- Pr2CoCrO6 in R-3: PBEsol+U+SOC largest single-site spin moment (m_max) 2.501 Bohr magnetons, maximum absolute site-resolved orbital moment m_orb 0.537 Bohr magnetons
- Ga3Al5PAs7 in R3m, at 1.5 GPa: HSE06 a-axis length 3.970 Å, unit-cell parameter c 77.77 Å, ρ_calc 4.221 g/cm³, avg. NN distance rNN 2.423 Å, shortest Ga nearest-neighbour distance 2.361 Å, maximum first-shell bond length around gallium 2.444 Å